Computed values

| Formula | Space group | Method | Calculated E_g [eV] |
|---|---|---|---|
| Ti5SbP2 | I4/mcm, #140 | r2SCAN meta-GGA | 0.00 |